DFT results

an isolated pair of neutral Nb and Cd atoms, lowest electronic state found, relative to the separate atoms
functional: scalar-relativistic r²SCAN
remark: not checked against measurements
pair interaction energy at an interatomic distance of 0.3 Å: 11513.6 eV
pair interaction energy at an interatomic distance of 0.35 Å: 7917.8 eV
pair interaction energy at an interatomic distance of 0.4 Å: 5461.7 eV
pair interaction energy at an interatomic distance of 0.45 Å: 3873.6 eV
pair interaction energy at an interatomic distance of 0.5 Å: 2844.9 eV
pair interaction energy at an interatomic distance of 0.6 Å: 1636.7 eV

surface reaction between WOF4* and AlH3* giving AlH3F* and WOF3* on tungsten (110)
functional: r²SCAN+rVV10//rev-vdW-DF2
remark: this method puts whole depositions too far uphill
reaction energy with each species adsorbed separately: -1.80 eV

unsupported 8-cation-layer Hf0.5Zr0.5O2 (001) slab cleaved from the antipolar Pbca phase, indexed on a 10.0 × 5.2 × 5.1 Å cell, Hf and Zr in alternate planes, bare
functional: r²SCAN+rVV10
remark: not checked against measurements
interlayer spacing between cation layers 1 and 2 (numbered from the surface, averaged over both faces): 2.492 Å
interlayer spacing between cation layers 2 and 3 (numbered from the surface, averaged over both faces): 2.534 Å
interlayer spacing between cation layers 3 and 4 (numbered from the surface, averaged over both faces): 2.532 Å
interlayer spacing between cation layers 4 and 5 (numbered from the surface, averaged over both faces): 2.532 Å

monoclinic zirconia, Mn interstitial
functional: HSE06
remark: a lower state may be missing; less sure for a partly filled d or f shell; the host's gap may be too narrow; this method missed its lab check
triple donor level (3+/2+) above E_v: 2.32 eV
triple donor level (3+/2+) below E_c: 2.95 eV
double donor level (2+/+) above E_v: 4.03 eV
double donor level (2+/+) below E_c: 1.24 eV

gaseous Mo(acac)3, 10 Pa in 100 Pa of N2, acac: acetylacetonate
functional: unimolecular rate theory on r²SCAN-D4//PBE0-D3(BJ)
remark: the same calculation in ωB97M-V missed its lab check on main-group rates
log k upper limit (base 10, k in s⁻¹) for total one-step unimolecular decomposition at 100 °C: -21.7
log k upper limit (base 10, k in s⁻¹) for total one-step unimolecular decomposition at 200 °C: -12.6
log k upper limit (base 10, k in s⁻¹) for total one-step unimolecular decomposition at 300 °C: -7.9
log k upper limit (base 10, k in s⁻¹) for total one-step unimolecular decomposition at 400 °C: -4.5
lower bound on the temperature at which the total one-step unimolecular decomposition rate reaches 0.01 s⁻¹: 500 °C

process IrI(g) + e⁻ → Ir⁺(g) + I(g) + 2e⁻
functional: r²SCAN-D4//ωB97X-D3(BJ)
remark: not checked against measurements; includes a large, rough spin-orbit shift; a ground state's spin is unsure
thermochemical onset at 0 K: 11.60 eV

a-In–Ga–Zn–O with cation ratio In:Ga:Zn = 1:3:2, Ga atom (bonded to 4 O; 2.43 Å from the defect) at an O vacancy holding one H (charge -1; as H on metal; the missing O was bonded to 3 Ga; nearest metals Ga at 1.4 Å, In at 2.1 Å, Zn at 2.4 Å, Ga at 3.3 Å and Ga at 3.4 Å)
functional: HSE06 on r²SCAN geometries
remark: such values missed their lab check; a learned potential made the glass; metals trap two of the electrons, and in HSE06 such forms are almost never as stable as charge +1; the sign means little, as η is near 1
C_Q (e²qQ/h) of ⁷¹Ga: 21.5 MHz

non-crystalline TiO2 with 4.1 surface OH groups per square nanometer, reaction O-H* + TiCl4 → O-TiCl3* + HCl, 1.46 nm² cell, gas at 10 Pa
functional: transition-state theory on optB88-vdW//r²SCAN+rVV10
remark: r2SCAN+rVV10 missed its lab check on sticking probabilities; a higher saddle may lie on the way; one patch of a glass that a learned potential made
common logarithm of the rate coefficient for the reverse process (per second) at 250 °C: 10.4
log10 of the reaction probability at 250 °C: 0.0

AlH(CH3)2F* → Al(CH3)2F* + H* on the Al-terminated Al3Ta(110) surface
functional: harmonic transition-state theory on r²SCAN+rVV10//rev-vdW-DF2
remark: the same calculation in rev-vdW-DF2 missed its lab check on barriers; an earlier saddle may be higher; no saddle was found on the path
base-10 logarithm of the forward reaction rate constant in s⁻¹ at 200 °C: 11.0
base-10 logarithm of the forward reaction rate constant in s⁻¹ at 300 °C: 11.2
base-10 logarithm of the forward reaction rate constant in s⁻¹ at 400 °C: 11.3

(101) surface of α-cristobalite SiO2 with a single-silanol density of 4.9 nm⁻², Ta atom (in C2H5Cl3Ta; bonded to C and 3 Cl, and to 2 O of the surface) of the adsorbed product of the step O-TaCl4* + BEt3 → O-TaEtCl3* + BEt2Cl (earlier: TaCl5 binds at O-H and loses Cl as HCl), coverage 0.61 per nm²
functional: PBEsol ΔSCF on r²SCAN+rVV10 geometries
remark: not checked against measurements; the product may have lower forms; less sure for a transition metal in a compound
E_B(Ta 4f7/2) − E_B(Ta 4f7/2 of Ta bonded to 5 Cl in gas-phase TaCl5): -1.16 eV

gaseous Si(CH2tBu)(OMe)3⁺, doublet, cation of: trimethoxy(neopentyl)silane
functional: ωB97X-D3(BJ)
zero-point energy: 7.604 eV

a-In–Ga–Zn–O with cation ratio In:Ga:Zn = 3:1:1, O atom (bonded to 4 In; 3.95 Å from the defect) at interstitial H (charge +1; as a hydroxyl; nearest metals Zn at 2.4 Å, In at 2.6 Å, Ga at 2.7 Å, In at 3.1 Å and In at 3.1 Å)
functional: HSE06 on r²SCAN geometries
remark: such values missed their lab check; a learned potential made the glass
NQCC C_Q for ¹⁷O: -1.92 MHz

the reactant complex of the gas-phase oxidative addition RhCl(PF3) + SiH2Cl2 → RhH(SiHCl2)Cl(PF3), triplet
functional: ωB97M-V//ωB97X-D3(BJ)
remark: not checked against measurements
298 K enthalpy referenced to the isolated reactants: -48.9 kJ/mol

B2 ruthenium aluminide (Pm-3m), Sn incorporated on the Al sublattice
functional: r2SCAN
remark: not checked against measurements
one third of the trace of the isotropic elastic dipole tensor, Tr(P)/3 (positive if the defect expands the lattice): 9.0 eV

gas-phase dissociation Cu(allyl)⁺ → Cu + allyl⁺
functional: ωB97M-V//ωB97X-D3(BJ)
remark: not checked against measurements
ΔE_diss(0 K): 2.56 eV

the gas-phase dissociative electron attachment e⁻ + GaMe2(SiCl3) → GaMe(SiCl3) + CH3⁻
functional: r²SCAN-D4//ωB97X-D3(BJ)
remark: not checked against measurements
thermochemical onset at 0 K: 3.05 eV